Within PBEsol, Cu6Ga2N in Fm-3m, cubic (remark: doubtful) is found to have a density of states within about 0.2 eV of the Fermi level of 0.399 states/eV per atom.
Within OFR2, TiPd3 in I4/mmm, tetragonal is found to have a density of states within about 0.2 eV of the Fermi level of 0.504 states/eV per atom and a mean Fermi velocity of 3.623 10⁵ m/s.